Compound	Case	Functional	Remark	Result
amorphous In-Ga-Zn oxide (In:Ga:Zn = 2:1:2)	O atom (bonded to 2 In and 2 Zn; 2.27 Å from the defect) at an O vacancy holding two H (charge +2; as one H on metal and a hydroxyl; the missing O was bonded to 3 In and 1 Ga; nearest metals Ga at 1.8 Å, In at 2.3 Å, In at 2.5 Å, In at 2.5 Å and Ga at 3.6 Å)	HSE06 on r2SCAN geometries	such values missed their lab check; a learned potential made the glass	quadrupole coupling C_Q of ¹⁷O -2.92 MHz
gas-phase conversion of MoO₂Cl₂ to MoO₂ClI via protonolysis by HI with release of HCl	-	PBE0-D3(BJ)//ωB97X-D3(BJ)	the same calculation in ωB97M-V missed its lab check on transition metals' reaction enthalpies	reaction enthalpy at 298 K -3.2 kJ/mol
underdense amorphous InGaZnO₄ of density 4.75 g/cm³	Ga atom (bonded to 4 O; 3.25 Å from the defect) at interstitial H (charge -1; as a hydroxyl; nearest metals Ga at 2.4 Å, Zn at 2.6 Å, In at 2.6 Å, Ga at 3.0 Å and Ga at 3.1 Å)	HSE06 on r2SCAN geometries	such values missed their lab check; a learned potential made the glass; metals trap two of the electrons, and in HSE06 such forms are almost never as stable as charge +1; includes a lasting rearrangement of the glass	quadrupole coupling C_Q of ⁷¹Ga 29.3 MHz
an isolated pair of neutral Li and Cu atoms	lowest electronic state found, relative to the separate atoms	scalar-relativistic PBE0	not checked against measurements	interaction energy (0.3 Å apart) 728.5 eV; interaction energy (0.35 Å apart) 493.3 eV; interaction energy (0.4 Å apart) 348.3 eV; interaction energy (0.45 Å apart) 254.5 eV; interaction energy (0.5 Å apart) 190.3 eV; interaction energy (0.6 Å apart) 109.9 eV